At the RPBE//rev-vdW-DF2 level, HCOO* on Ru(10-15) at an EtCp precoverage of 1.8 nm⁻² (A = 1.69 nm²) (remark: the same calculation in rev-vdW-DF2 missed its lab check on clean surfaces) shows a reaction energy to form it from the gases H2O, CH4 and H2 of 1.14 eV.
At the r²SCAN+rVV10//rev-vdW-DF2 level, HCO adsorbed on Mo(321) precovered with 7.2 Cl per nm² (1.11 nm² cell) (remark: the same calculation in rev-vdW-DF2 missed its lab check on clean surfaces) shows a reaction energy to form it from the gases CH4, H2O and H2 of 0.86 eV and a shift in adsorption energy vs. the clean surface (positive if weaker) of 0.65 eV.
According to rev-vdW-DF2, Ru(cyclo[CH2CHCHCHCHCH])(C6H6) adsorbed on Al/Ru-terminated RuAl(110) (remark: this method missed its lab check; an adsorbate's ring lies on the surface, and has nearly left its metal) has a formation energy w.r.t. Ru(s) + CH4(g) + H2(g) of 11.32 eV.
According to r²SCAN, interstitial zinc near the interface between amorphous HfO2 and the underlying amorphous In3GaZn2O8 (2.7 Å into the amorphous In3GaZn2O8 from interface 2, bonded to 4 O at charge +2, Fermi level at the VBM of amorphous In3GaZn2O8, against hcp Zn) (remark: one site in one model; not checked against measurements) has a formation energy of the defect with charge q = +2 of -3.31 eV.
At the rev-vdW-DF2 level, Cu(cyclo[CCHCHCHCH]) adsorbed on Al/Cu-terminated θ-CuAl2(101) (remark: this method missed its lab check) shows a formation energy w.r.t. Cu(s) + CH4(g) + H2(g) of 5.88 eV.
According to HSE, oxygen vacancy near the HfO2/GaN(0001) interface (depth 1.5 Å in a-HfO2 from interface 2 with the N face (000-1) of GaN, site with 3 Hf neighbours, EF = EV(GaN), referenced to isolated O2 molecules) (remark: one site in one model; a nearby site is lower; a lower state of another sort isn't counted; the defect moves or rebonds away from this site; a lower structure may be missing; not checked against measurements) has a formation energy of the defect with charge q = +2 of 3.41 eV.
At the HSE level, Cl interstitial in amorphous In-Zn-O (In:Zn = 1:3) (at a site where it rests at charge -1 as a chloride ion, with Cl bonded to Zn at 2.43 Å, Zn at 2.71 Å, Zn at 2.72 Å, In at 2.79 Å, Fermi level at the conduction band minimum, against ½Cl2) (remark: a learned potential made the glass; not checked against measurements; one site in one model; includes a lasting rearrangement of the glass) shows a formation energy at charge -1 of -0.17 eV.
At the r²SCAN+rVV10//rev-vdW-DF2 level, C atom on the mixed Al/Co-terminated CoAl(110) surface bearing 6.6 CO/nm² (A = 0.91 nm²) (remark: the same calculation in rev-vdW-DF2 missed its lab check on clean surfaces; the layer rearranges into a higher form than its reference, and a lower one may exist; the slab's lower magnetic state isn't used) shows a formation energy w.r.t. CH4(g) + H2(g) of 1.98 eV and a shift in adsorption energy vs. the clean surface (positive if weaker) of 0.48 eV.